HSE06 (partly with r²SCAN force constants) + T-matrix and Boltzmann transport predicts that an I-on-C substitution ($\mathrm{I_{C}}$) in 3C-carborundum (defect charge +3, concentration 1e20 cm⁻³, carrier-phonon scattering not included) (remark: the same calculation in r2SCAN missed its lab check on dopants that give free carriers; from a small supercell, whose images affect the defect strongly) has an average phonon-defect relaxation rate 1/τ at 2 THz, mass mismatch only of 1.5 ns⁻¹, an average phonon-defect relaxation rate 1/τ at 3 THz, mass mismatch only of 13 ns⁻¹, an average phonon-defect relaxation rate 1/τ at 4 THz, mass mismatch only of 110 ns⁻¹, an average phonon-defect relaxation rate 1/τ at 6 THz, mass mismatch only of 270 ns⁻¹, an average phonon-defect relaxation rate 1/τ at 8 THz, mass mismatch only of 80 ns⁻¹ and an average phonon-defect relaxation rate 1/τ at 12 THz, mass mismatch only of 73 ns⁻¹.